Simulation summary

With r²SCAN (on a learned potential's structures, which DFT didn't relax again where its forces were small, with any size correction from that potential's own relaxations), we obtain for TiFeBa2O6 in I4/mmm (ion: H, by: interstitial, directions: 3) (remark: here with no correction for the supercell's size) a hydrogen interstitial migration energy for three-dimensional diffusion of 0.52 eV.
Calculations on α-tantalum oxyphosphate (ion: H, by: interstitial, directions: 3) with r²SCAN (on a learned potential's structures, which DFT didn't relax again where its forces were small, with any size correction from that potential's own relaxations) yield a hydrogen interstitial migration energy for three-dimensional diffusion of 1.22 eV.